DFT results

* K2Np(PO4)2 (No. 147): DFT-r2SCAN absolute local spin moment on Np including SOC 2.50 μ_B